Calculated properties

According to r2SCAN, Cl substituting for Ru at the Σ5 (310)[001] symmetric tilt grain boundary in CsCl-type RuAl (substituting for Ru 3.6 Å from the boundary plane, one solute atom per 0.84 nm²) (remark: not checked against measurements) has a ΔE_seg from a substitutional site in bulk RuAl (negative = attractive) of -0.11 eV.
According to r2SCAN, Si substituting for Ru at the coincidence interface of RuAl(110) with Si-terminated 3C-SiC(111) (on the highest-compression Ru site, 1 solute per 1.64 nm², 13:20 surface-cell ratio, 16.1° in-plane rotation, SiC under 0.8% and -1.3% strain) (remark: not checked against measurements; an idealized interface, with no sites tried inside the SiC; the host has moments that may be an artifact) has a ΔE_seg from a substitutional site in bulk RuAl (negative = attractive) of 0.16 eV.
According to r2SCAN, manganese on Ru sites in the RuAl(110) / N-terminated TiN(111) coincidence interface (solute in place of Ru, 0.6 Å away from the interface plane, areal density one solute per 1.64 nm², 13:21 cell matching, rotation angle 11.3°, TiN in-plane strains of 1.7% and -1.2%) (remark: not checked against measurements; an idealized interface, with no sites tried inside the TiN) has a ΔE_seg from a substitutional site in bulk RuAl (negative = attractive) of -0.77 eV.
At the r2SCAN level, Mn substituting for Ru at the metastable form of the coincidence interface of RuAl(110) with O-terminated α-quartz SiO2(0001) (solute in place of Ru, 0.7 Å away from the interface plane, areal density one solute per 1.26 nm², 10:6 cell matching, rotation angle 0°, SiO2 in-plane strains of 1.1% and -1%) (remark: not checked against measurements; an idealized interface, with no sites tried inside the SiO2; the partner has distorted; the clean interface may be only metastable; the host has moments that may be an artifact; the interface was relaxed in a higher electronic state) shows a ΔE_seg from a substitutional site in bulk RuAl (negative = attractive) of -0.88 eV.
At the PBEsol level, S on the Al site at the coincidence interface between RuAl(110) and Ta-terminated TaN(0001) in the WC structure (1 solute per 1.51 nm², 6:10 surface unit cell match, twist angle 24.7°, TaN strain 1.6% and -0.5%) (remark: not checked against measurements; an idealized interface, with no sites tried inside the TaN) shows a min E_seg vs. substitutional solute in bulk RuAl (E_seg < 0: segregation favored) of -1.06 eV.